[PBEsol] trigonal Ga₂Pt₂Zn (space group P3̄m1): density of states within about 0.4 eV of the Fermi level = 0.310 states/eV per atom
[vdW-DF-cx] rhombohedral In₅N₃P₂ (space group R3m): density of states within about 0.4 eV of the Fermi level = 0.088 states/eV per atom
[HISS] MgLaNi2Si2 (space group P-3m1), neutral Si vacancy, 24-atom cell: density of states within about 0.4 eV of the Fermi level = 0.420 states/eV per atom
[vdW-DF2] monoclinic Al₂Sc₃Zn₉ (space group C2/m), neutral point defect V_{Zn} (5-fold site), 28 atoms per supercell: density of states within about 0.4 eV of the Fermi level = 0.547 states/eV per atom